First-principles data

Al$_4$GaInN$_6$ in #8 by PET-MAD-S 1.6 (machine-learned potential) → lowest zone-center optical phonon frequency (negative if imaginary) 120.3 cm-1
HgTe$_2$Zn in #156, uniaxial [0001] strain of +1% by DFT-PBEsol → lowest zone-center optical phonon frequency (negative if imaginary) 23.17 cm-1
CIn$_2$Te in #160, ε$_{biax}$ = -1% in the (0001) plane by DFT-PBE → lowest zone-center optical phonon frequency (negative if imaginary) 55.59 cm-1
CaTi2GeO6 in Fm-3m by CHGNet 0.3.0 (machine-learned potential) → lowest zone-center optical phonon frequency (negative if imaginary) -344.4 cm-1
PbS in #186 by r2SCAN+rVV10 → lowest zone-center optical phonon frequency (negative if imaginary) 31.80 cm-1
ClFPb in #194, uniaxial [0001] strain of +0.5% by DFT-PBE → lowest zone-center optical phonon frequency (negative if imaginary) 18.87 cm-1, mean clamped-ion dielectric constant 4.523, orientationally averaged refractive index in the long-wavelength limit 2.127, Δn (n$_e$ − n$_o$) 0.002 [experiment: unstrained ClFPb (P4/nmm): refractive index = 2.15 (single crystal, at 420 nm)]
rock-salt ClNa in #225, uniaxial [001] strain of +1% by DFT-PBEsol → lowest zone-center optical phonon frequency (negative if imaginary) 156.5 cm-1
GaIn$_2$P$_3$ in #119, -3% (110) biaxial strain, out-of-plane dimension fixed by DFT-PBEsol → lowest zone-center optical phonon frequency (negative if imaginary) 53.81 cm-1
Al$_2$Ru in #139 by DFT-PBE → lowest zone-center optical phonon frequency (negative if imaginary) 244.7 cm-1
orthorhombic ordered Ba$_{0.5}$Ca$_{0.5}$ZrO$_{3}$ in Amm2, No. 38 by SevenNet-0 (machine-learned potential) → lowest zone-center optical phonon frequency (negative if imaginary) -90.77 cm-1
SSeW, sheet, isotropic in-plane strain of -1.2% by DFT-PBEsol → lowest zone-center optical phonon frequency (negative if imaginary) 203.3 cm-1
hunchunite (Au$_2$Pb), ε$_{biax}$ = +2% in the (001) plane by EAM (force field) → lowest zone-center optical phonon frequency (negative if imaginary) 40.22 cm-1